Sr2PtIn2As3 (P-6m2) was studied in r²SCAN with spin-orbit coupling, where its average spin splitting at the Fermi level (r2SCAN) equals 141 meV.

niobium digermanide (P6_222) was studied in r²SCAN with spin-orbit coupling, where its average spin splitting at the Fermi level (r2SCAN) equals 33 meV.